Task: estimate the rev-vdW-DF2 result for the decomposition step of surface-bound cyclic C(CHCHO)CHCHCHCH to cyclic C(CHCH)CHCHCHCH plus adsorbed O on Rh(100) (remark: this method missed its lab check).
Answer: activation energy from the adsorbed reactant 1.29 eV and transition-state energy referenced to the vapour-phase reactant -3.62 eV